{"formula": "Ni12Ag3Sn", "sg": "P4/mmm", "xc": "r2SCAN", "magnetic moment [μB/atom]": 0.36}
{"formula": "RuCo₃Ni₂ intermetallic", "sg": "Amm2, orthorhombic", "xc": "PET-OMat-S (machine-learned potential)", "lowest optical phonon at the zone centre (negative if imaginary) [cm⁻¹]": 113.6}
{"formula": "niobium vanadium bromide (NbVBr₆)", "sg": "P-31m, trigonal", "xc": "r2SCAN+D3(BJ)", "largest spin moment on one atom [μB]": 2.416}
{"formula": "Cu3SbTe4", "sg": "Pmm2", "case": "Aem2 order", "xc": "PET-OMat-S (machine-learned potential)", "transverse speed of sound in a polycrystal [km/s]": 1.236, "elastic Debye temperature [K]": 136.5}